Simulation summary

N-phase sodium metaniobate (uniaxial [0001] strain of -0.75%) was studied in optB86b-vdW (remark: doubtful), where its reciprocal of the direction-averaged inverse hole effective mass equals 2.950 mₑ.
Within GGA-PBE, the barium lead tin oxide BaPbSn$_2$O$_6$ in Amm2, no. 38 (under biaxial strain of +1% in the (001) plane) (remark: doubtful) is found to have a reciprocal of the direction-averaged inverse hole effective mass of 1.450 mₑ.
ScSi2TaO8 in I-4m2 was studied in GGA-PBEsol, where its reciprocal of the direction-averaged inverse hole effective mass equals 2.232 mₑ.
W4S5Se3 in Pm (-0.5% biaxial strain in the (001) plane) was studied in r2SCAN meta-GGA, where its reciprocal of the direction-averaged inverse hole effective mass equals 0.690 mₑ.
AuSbW$_2$O$_8$ in P2, no. 3 was studied in GGA-PBEsol, where its reciprocal of the direction-averaged inverse hole effective mass equals 1.165 mₑ.
the cadmium tin oxide CdSnO$_2$ in P4mm, no. 99 (external pressure of 1 GPa) was studied in rev-vdW-DF2, where its reciprocal of the direction-averaged inverse hole effective mass equals 0.664 mₑ.
GeWO$_5$ in I4mm, no. 107 was studied in GGA-PBE (remark: doubtful), where its reciprocal of the direction-averaged inverse hole effective mass equals 1.470 mₑ.
AlN (aluminium nitride) in P6$_3$/mmc, no. 194 was studied in rev-vdW-DF2, where its reciprocal of the direction-averaged inverse hole effective mass equals 1.963 mₑ.